Computed values

Q: What does DD-PBE0 on HSE06 geometries give for Ge_In-N_O in c-indium oxide (charge +1, spin 1/2, on the In site with 6 O at a mean 2.18 Å, about C1 symmetry, nucleus: In with 6 O at 2.12 to 2.29 Å, 4.06 Å from the atom with the most spin) (remark: this charge is never the stable one; the sign means little, as η is near 1)?
A: The quadrupole coupling eQVzz/h of ¹¹⁵In is -138 MHz.

Task: estimate the DD-PBE0 on HSE06 geometries result for a vacancy of In in InGaZnO4 (P2/m) (Ga and Zn ordered in rows, charge -1, spin 1, on the In site with 6 O at a mean 2.19 Å, about C2h symmetry, nucleus: In with 6 O at 2.12 to 2.28 Å, 3.98 Å from the atom with the most spin, mean of 2 alike) (remark: this charge is never the stable one).
Answer: quadrupole coupling eQVzz/h of ¹¹⁵In -135 MHz and net spin on the atom (in its Voronoi cell) 0.000 electrons